* Co7Mo [Pmmm]: SevenNet-0 (machine-learned potential) volume 11.4 Å³ per atom